## Ir (Fm-3m), unsupported 0.77-nm-thick nanosheet with (100) faces, made, 4 atomic layers thick, [001] transport direction, T = 300 K
PBEsol on rescaled r2SCAN geometries results
remark: not checked against measurements
ballistic conductance per unit width at E − E_F = -0.2 eV: 20.2 G₀/nm
ballistic conductance per unit width at E − E_F = -0.1 eV: 22.4 G₀/nm
ballistic conductance per unit width at E − E_F = +0.1 eV: 21.0 G₀/nm
ballistic conductance per unit width at E − E_F = +0.2 eV: 18.6 G₀/nm